Calculated properties

At the DFT (LDA) level, a substitutional cadmium impurity at the tin site (site 2 of 2) in iron distannide in Fmmm, no. 69 (1 out of 24) shows a density of states within about 0.4 eV of the Fermi energy of 0.555 states/eV per atom, a M_tot per cell of 0.000 μB and a maximum atom-resolved spin moment of 1.988 μB.
According to hybrid DFT (HSE06), the (11-20) surface of NaGeBiTe3 in P3m1, no. 156 (t_film = 6.5 Å) has a surface energy γ of 0.36 J m⁻².
According to SevenNet-l3i5 (machine-learned potential), a neutral vacant molybdenum site (next to 6 S) in a sheet of Mo3S5Te (relative to the pure elements, supercell of 27 atoms) has a formation energy E_f of 4.96 eV.
At the hybrid DFT (HSE06) level, the (001) surface of A15 iron in Pm-3n, no. 223 (t_film = 11.6 Å) shows a density of states within about 0.2 eV of the Fermi energy of 0.363 states/eV per atom, a spin polarization near EF of -41.71 % and a maximum atom-resolved spin moment of 3.193 μB.